First-principles data

With r²SCAN+DMFT at 600 K with a fixed double counting, we obtain for ScMn (P4/mmm) (double counting: fixed, bands: r2scan, kelvin: 600, wavelength: 5000) a PM-phase bandgap Eg in the DMFT calculation of optical spectra of 0.0 eV, a DMFT reflectance at 5000 nm of 83 %, a DMFT-calculated linear absorption coefficient for 5000 nm light of 25.4 per μm, an optical spectral weight ratio SW_DMFT/SW_band (0.5 eV cutoff) of 49 %, a flat-surface solar absorptivity calculated by DMFT of 43 % and a light transmittance τv (metal film, thickness 10 nm, DMFT) of 28 %.
With r²SCAN, we obtain for GaAl4As5 (I-4) (temperature: 300) a lattice contribution to the thermal conductivity at 300 K, maximized over direction (Boltzmann equation, r2SCAN functional) of 46.73 W m⁻¹ K⁻¹, an average LTC at 300 K excluding isotope scattering, from r2SCAN Boltzmann transport calculations of 46.63 W m⁻¹ K⁻¹, a four-phonon scattering fraction for heat-carrying modes at 300 K from the Boltzmann transport equation with r2SCAN of 10.0 %, a phonon MFP at 50% of cumulative κL at 300 K from the Boltzmann transport equation with r2SCAN of 404.3 nm, an aa component of the lattice thermal conductivity tensor at 300 K (BTE with r2SCAN force constants) of 46.73 W m⁻¹ K⁻¹ and a lattice thermal conductivity along the b axis at 300 K (BTE, r2SCAN) of 46.73 W m⁻¹ K⁻¹.
Calculations on nitrogen oxide trifluoride (Pa3̄) with r²SCAN yield a density of 2.08 g cm⁻³, an energy above the convex hull of competing phases of -134 meV/atom and an E_coh per atom of 2.58 eV/atom.
Calculations on Mg2Sb3(BF4)4F9 (P3) with r²SCAN+rVV10 yield a shear modulus G of 12 GPa and a Young's modulus of 31 GPa.